Computed values

* cleavage of the Si–N bond of the silicon nitride cluster model Si(NH2)2(OH)-NHSiH3 by NH3 in aqueous solution, 3 additional explicit water molecules, 1 M etchant, associative pathway, not the lowest path found: PBE0-D3(BJ)/SMD//B3LYP-D4 (remark: this method missed its lab check; ωB97M-V's Si-N barriers are far below those from measured etch rates) Gibbs energy barrier at 25 °C (largest rise from the reactants or any minimum reached first) 93.5 kJ/mol
* Ru(CO)4 surface species on a RuAl(100) slab with aluminum termination: rev-vdW-DF2 zero-point energy change on adsorption -0.01 eV, net Bader charge on the adsorbate -1.79 e, work function change on adsorption (one adsorbate per 1.07 nm²) 1.61 eV, highest harmonic wavenumber of the adsorbate 1978 cm-1
* aqueous cleavage of the Si-O bond of Si(OSiH3)2(OH)-OSiH3 (a cluster model of SiO2) by water (helped by NH4⁺), 3 additional explicit H₂O, etchant at 1 mol L⁻¹, associative reaction path: PBE0-D3(BJ)/SMD//B3LYP-D4 (remark: this method missed its lab check; the change with temperature is unreliable) log10 of the Eyring rate per bond in s⁻¹ (80 °C, 1 mol/L of etchant) -1.7
* InGaZnO4 (amorphous, low density, 5.24 g/cm³), O atom (bonded to 3 In and 1 Ga; to 2 In and 1 Ga without the defect; 2.63 Å from the defect) at an O vacancy holding one H (charge -1; as H on metal; the missing O was bonded to 2 In and 1 Ga; nearest metals Ga at 1.8 Å, In at 2.2 Å, In at 2.5 Å, Ga at 3.2 Å and In at 3.5 Å): LAK on r2SCAN geometries (remark: such values missed their lab check; a learned potential made the glass; metals trap two of the electrons, and in HSE06 such forms are almost never as stable as charge +1; includes a lasting rearrangement of the glass) quadrupole coupling C_Q of ¹⁷O 3.15 MHz
* clean ruthenium (0001) surface, tricarbonyl(2,3-dimethylbutadiene)ruthenium adsorbed on a full inhibitor layer of butylphosphonic acid (bound by BuPO3H2 → PC4H10O3* + ½ H2; 5.7 per nm²), less one molecule per cell,, A = 1.57 nm² per cell: r2SCAN+rVV10 (remark: the reference layer relaxed to a lower form) shortest distance from the molecule's H to an inhibitor's H 2.07 Å, height of the precursor's Ru above the undisturbed layer's top heavy atom 1.8 Å, net Bader charge of the adsorbed molecule -0.01 e
* Co (P63/mmc), cleavage through a sheet of Li on Co sites in the (0001) plane, 4.78 Li per nm² or 1 per 4 primitive cells of the plane, neutral cell, cut between atomic planes 1.98 Å apart: PBEsol (remark: this method missed its lab check) change in the relaxed work of separation per Li atom (its segregation energy from the crystal to the new surface, negative if it embrittles) -0.91 eV, relative change in the relaxed work of separation (from the pure crystal's) -13.7 %
* second intermediate in the aqueous cleavage of the Ga-O bond of Ga(OH)2(H2O)-OIn(OH)2(H2O) (a cluster model of an oxide of In, Ga, Zn or Sn, such as IGZO or ITO) by oxalic acid, 3 further explicit waters, etchant at 1 mol/L, a path on which the metal first binds the new group; at this point: with the bond whole and a new group other than water on the metal: ωB97M-V/SMD//B3LYP-D4 Ga-O Wiberg bond order (bond to the leaving group) 0.28, intrinsic atomic orbital charge on the central Ga 1.35 e, intrinsic atomic orbital charge on the leaving O -0.66 e
* InGaZnO4 (R3m) with Si on 25% of the Zn sites (3.1×10²¹ cm⁻³), crystal with Ga and Zn in separate layers, periodic array of neutral dopants, at the undoped r2SCAN lattice, no spin-orbit coupling: HSE06 on r2SCAN geometries (remark: not checked against measurements; the Fermi level is uncertain) Fermi level above the conduction band edge 2.803 eV
* amorphous phase of In-Ga-Zn-O with 5:1:6 cation stoichiometry, Zn atom (bonded to 4 O; 3.43 Å from the defect) at an O vacancy holding two H (charge +2; as one H on metal and a hydroxyl; the missing O was bonded to 2 In and 1 Ga; nearest metals Ga at 1.7 Å, In at 2.1 Å, Zn at 3.2 Å, In at 3.3 Å and Zn at 3.4 Å): HSE06 on r2SCAN geometries (remark: such values missed their lab check; a learned potential made the glass) quadrupole coupling C_Q of ⁶⁷Zn -19.1 MHz
* TaN (P-6m2), WC-type structure, in shear on (0001) along [1-100], other stresses relaxed: r2SCAN lowest phonon frequency (over a small supercell's wavevectors without the translations, negative if imaginary, at 14% shear strain) 3.23 THz
* gas-phase dissociative electron attachment e⁻ + ZnMe(SMe) → ZnMe⁻ + SMe: ωB97M-V//ωB97X-D3(BJ) (remark: not checked against measurements) thermochemical threshold energy at 0 K 2.58 eV
* the reactant complex of the gas-phase insertion IrCl3 + SiH2 → Ir(SiH2Cl)Cl2, triplet: ωB97M-V//ωB97X-D3(BJ) (remark: not checked against measurements; strong spin-orbit coupling is left out) enthalpy at 298 K relative to the separated reactants -275.2 kJ/mol
* Ti(N(CH3)2)2NCl adsorbed on N/Ti-terminated TiN(100): rev-vdW-DF2 net Bader charge on the adsorbate -1.22 e, work function change on adsorption (one adsorbate per 1.07 nm²) 0.64 eV, highest harmonic wavenumber of the adsorbate 3054 cm-1
* isolated system of one neutral magnesium atom and one neutral hafnium atom, lowest electronic state found, relative to the separated-atom limit: scalar-relativistic CCSD(T) (remark: not checked against measurements) interaction energy (0.6 Å apart) 679.9 eV, interaction energy (0.7 Å apart) 392.3 eV, interaction energy (0.8 Å apart) 242.6 eV
* amorphous phase of In-Ga-Zn-O with 3:2:1 cation stoichiometry, Ga atom (neighbours O at 1.84, 1.84 and 1.88 Å; nearest metal Ga at 3.03 Å; 1.98 Å from the defect) with the most spin in its sphere at an O vacancy (charge +1; the missing O was bonded to 2 In, 1 Ga and 1 Zn; nearest metals Ga at 2.0 Å, Zn at 2.5 Å, In at 2.7 Å, In at 3.1 Å and In at 3.6 Å): HSE06 on r2SCAN geometries (remark: a learned potential made the glass; it may ionize in a larger cell; this form is never the stable one in HSE06) net s spin on the atom (in its PAW sphere) 0.105 electrons, net p spin on the atom (in its PAW sphere) 0.099 electrons, net d spin on the atom (in its PAW sphere) 0.009 electrons
* monoclinic HfO2, Hg_{Hf}, spin magnetic moments of 0 and 1 μB in charge states +2 and +1, respectively: DD-r2SCAN (remark: such values missed their lab check) emission width at 0 K (electron capture at charge +2) 0.52 eV
* gas-phase reaction e + Ni(OAc)2 → Ni(OAc) + OAc⁺ + 2e with rearrangement of the cation: r2SCAN-D4//ωB97X-D3(BJ) (remark: not checked against measurements; a ground state's spin is unsure) thermochemical threshold energy at 0 K 12.19 eV
* adsorbate-free Mo(110), Si atom (in ClSi; bonded to Cl, and to 4 Mo of the surface) of reacted SiCl4 (split into ClSi (on Mo) and 3 × Cl (on Mo)), adsorbed at an areal density of 0.89/nm²: r2SCAN ΔSCF on r2SCAN+rVV10 geometries (remark: not checked against measurements; other products may be lower) core-level Si 2p3/2 binding-energy shift (relative to Si bonded to 4 Cl in gaseous SiCl4, after adding the adsorbate-free surface's work function) -6.46 eV, initial-state part of the Si 2p3/2 shift (relative to Si bonded to 4 Cl in gaseous SiCl4, after adding the adsorbate-free surface's work function) -2.98 eV, final-state (screening) part of the Si 2p3/2 shift (relative to Si bonded to 4 Cl in gaseous SiCl4, after adding the adsorbate-free surface's work function) -3.48 eV
* Ga3Ta (I4/mmm, No. 139), r²SCAN geometry: LAK + Boltzmann transport with a constant mean free path (remark: not checked against measurements) transverse orbital magnetoresistance Δρ/ρ (averaged over three axes, with field times mean free path at 100 T nm) 3.4 %, transverse orbital magnetoresistance Δρ/ρ (averaged over three axes, with field times mean free path at 1000 T nm) 90 %, longitudinal orbital magnetoresistance Δρ/ρ (averaged over three axes, with field times mean free path at 100 T nm) 0.91 %, longitudinal orbital magnetoresistance Δρ/ρ (averaged over three axes, with field times mean free path at 1000 T nm) 9.5 %
* amorphous phase of In-Ga-Zn-O with 1:3:2 cation stoichiometry, H atom (neighbours Ga at 1.67 Å (which has 3 O), Ga at 1.72 Å (3 O); nearest O at 2.69 and 2.78 Å) at an O vacancy holding one H (charge +1; as H on metal; the missing O was bonded to 2 Ga and 1 Zn; nearest metals Ga at 2.0 Å, Ga at 2.0 Å, Zn at 2.9 Å, Ga at 3.2 Å and Ga at 3.3 Å): r2SCAN (remark: such values missed their lab check, which had only other elements; a learned potential made the glass) quadrupole coupling C_Q of ²H 0.062 MHz, field-gradient asymmetry η 0.60
* diamond cubic Si (Fd-3m), interstitial N next to interstitial O, charge -1, Cs symmetry, local vibrational mode: the highest of 5, an asymmetric Si-O-Si stretch: r2SCAN harmonic wavenumber 1022 cm-1, harmonic wavenumber (64-site cell, one k-point) 1013 cm-1, harmonic wavenumber (¹⁸O in place of ¹⁶O at the defect's O) 981 cm-1, harmonic wavenumber (¹⁵N in place of ¹⁴N at the defect's N) 1021 cm-1
* the gas-phase dissociative ionization e⁻ + WF6(SMe2) → WF5(SMe2)⁺ + F + 2 e⁻: r2SCAN-D4//ωB97X-D3(BJ) (remark: not checked against measurements) thermochemical threshold energy at 0 K 11.84 eV
* a-GaF3, reaction Ga* + 3 F* → Ga vacancy + GaF3(g) at a top Ga atom (originally bonded to 5 F), surface area of 1.39 nm² per cell: HSE06-D3(BJ)//r2SCAN+rVV10 (remark: not checked against measurements; one site of one small amorphous model) desorption energy of the etch product 2.78 eV
* SiH2N(CH3)2 adsorbed on Si/Ti-terminated Ti5Si3(0001): rev-vdW-DF2 (remark: the program warned about an electronic state) net Bader charge on the adsorbate -0.67 e, work function change on adsorption (one adsorbate per 1.44 nm²) -0.48 eV, highest harmonic wavenumber of the adsorbate 3018 cm-1